We ran r2SCAN+D4 on BiGeSe2I (R3m) and found that its bulk modulus is 27 GPa. We ran r2SCANh on MnAlN2 (I-42d) and found that its formation energy is -0.89 eV per atom. We ran r2SCAN on Ti5Al4Si (P4/m) and found that its volume is 15.6 Å³ per atom. As measured, KTa0.5Nb0.5O3 (alloy) has a band gap of 3.6 eV. We ran HSE06 on ordered KTa0.5Nb0.5O3 (P4mm) and found that its computed least direct gap is 3.84 eV, its computed band gap with spin-orbit coupling is 2.96 eV, its density is 5.81 g/cm³ and its energy above competing phases is 4 meV/atom. We ran r2SCAN+U+rVV10 on LiV2SbOF14 (Cc) and found that its shear modulus is 15 GPa and its Young's modulus is 35 GPa. When the (211) surface of K2Na13 (P42/mnm) is calculated with r2SCAN, the work function is 2.47 eV. We ran r2SCAN on FeB2 (P21/m) and found that its net magnetic moment is 0.00 μB per atom. When CdIn2SiP4 (Pmn21) is calculated with HSE06, the formation energy is -0.30 eV per atom. When CsIn2Te4 (P-1) is calculated with r2SCAN+rVV10, the shear modulus is 7 GPa and the Young's modulus is 18 GPa. When Ba2Al(PO4)2(OH) (P21/m) is calculated with HSE06, the computed band gap is 7.07 eV. We ran r2SCAN+rVV10 on Sr2NiBON (P4/nmm) and found that its bulk modulus is 111 GPa. When FeSc15O24 (R-3) is calculated with r2SCAN (remark: the magnetic order is undecided), the net magnetic moment is 0.12 μB per atom.